TiCpCl adsorbed on N/Ti-terminated TiN(100); rev-vdW-DF2; net Bader charge on the adsorbate: -0.03 e; work function change on adsorption (one adsorbate per 1.07 nm²): 0.32 eV; highest harmonic wavenumber of the adsorbate: 3153 cm-1
(100) silicon with a 2×1 dimer reconstruction and every dimer atom singly F-terminated, etch step (*Si)2(*SiF)SiF + HF(g) → (*Si)2SiF2 + *SiHF (HF breaking the Si-Si dimer bond; biaxially strained by +2%), 1.23 nm² cell; r²SCAN+rVV10; zero-point correction to the activation barrier (from the adsorbed state): -0.07 eV; zero-point correction to the transition-state energy (relative to the separated reactants): -0.01 eV; zero-point correction to the adsorption energy before reaction: 0.06 eV; zero-point correction to the reaction energy (from the separated reactants to the product): 0.04 eV
vanadium boride V<sub>3</sub>B<sub>4</sub> (Immm, orthorhombic); PBEsol (remark: not checked against measurements); squared Drude plasma energy (along a): 28.1 eV²; squared Drude plasma energy (along b): 23.1 eV²; squared Drude plasma energy (along c): 24.4 eV²
rutile TiO<sub>2</sub> supercell (8 formula units) containing 2 interstitial H plus 1 Zn substituting for Ti, lowest arrangement found, stress-free, space group Cm, the ideal rutile cell's axes a ≤ b, single domain at 0 K and fixed strain; LDA (remark: the same calculation in r2SCAN+rVV10 missed its lab check; undoped rutile TiO2 comes out much too soft); permittivity between fields of ±1 MV/cm (along c): 82.2; polarization induced by 1 MV/cm (along c): 7.19 μC/cm²; energy density stored at 1 MV/cm (along c): 3.56 J/cm³
HfZrO4 (P21), Y on Hf's site, an ordered alloy; HSE06; distance from the Y atom to its nearest neighbour, O (charge +1): 2.11 Å; displacement of the Y atom from the lattice site (charge +1): 0.25 Å; distance from the Y atom to its nearest neighbour, O (charge -1): 2.15 Å; displacement of the Y atom from the lattice site (charge -1): 0.05 Å
the gas-phase addition WO2Cl2 + H2 → WH(O)(OH)Cl2; ωB97X-D3(BJ); reaction entropy at 298 K and 1 bar: -102.5 J/(mol K); zero-point contribution to the reaction enthalpy: 21.6 kJ/mol
tetragonal ZrO<sub>2</sub> (P42/nmc) with cation sites 3.12% occupied by Si and O sites 1.56% vacant, uncompensated, stress-free, one quasi-random Zr31SiO63 cell; LDA (remark: the same calculation in r2SCAN+rVV10 missed its lab check); mean static permittivity (at fixed strain): 33.2; lowest principal static permittivity (at fixed strain): 26.6; middle principal static permittivity (at fixed strain): 35.3; highest principal static permittivity (at fixed strain): 37.8
hafnium silicide HfSi (Pnma, orthorhombic), 0.2 at.% excess Hf; r²SCAN + dilute-defect thermodynamics (remark: this method missed its lab check on diffusion in compounds); effective activation energy at 300 °C of diffusion by the Hf vacancy, formation plus migration (along b): 7.72 eV; effective activation energy at 300 °C of diffusion by the Si vacancy, formation plus migration (along b): 1.17 eV; effective activation energy at 300 °C of diffusion by the Hf antisite-vacancy pair, formation plus migration (along b): 1.93 eV; effective activation energy at 300 °C of diffusion by the divacancy, formation plus migration (along b): 5.68 eV; effective activation energy at 300 °C of diffusion by the Si interstitial, formation plus migration (along b): 8.57 eV